Calculated properties

* a-Ta0.8Al0.2O2.3–GaN interface: dielectric-dependent PBE0 (remark: a learned potential made the glass) computed energy gap of the insulator 5.67 eV
* film of MgGeP2 (001) on InGaP2 (001) [zincblende (100)]: r²SCAN+rVV10 with HSE06 band edges valence band offset ΔEv (positive if lower in InGaP2) -0.176 eV, conduction band offset ΔEc (positive if lower in InGaP2) 0.129 eV